First-principles data

Task: estimate the r²SCAN molecular dynamics result for a primary F recoil in AlF3 (α-AlF3 structure, struck atom bonded to 2 Al, 176-atom cell, T = 0 K, recoil along [0.86 0.14 -1 0.32] (four-index hexagonal axes), 29° off the nearest bond vector, passing 0.9 Å from the Al atom 1.6 Å ahead).
Answer: maximum PKA displacement at a recoil energy of 11.9 eV 1.41 Å, maximum PKA displacement at a recoil energy of 14.3 eV 1.61 Å, maximum PKA displacement at a recoil energy of 17.2 eV 1.93 Å, maximum PKA displacement at a recoil energy of 20.6 eV 2.54 Å, maximum PKA displacement at a recoil energy of 24.8 eV 3.84 Å and maximum PKA displacement at a recoil energy of 27.1 eV 4.20 Å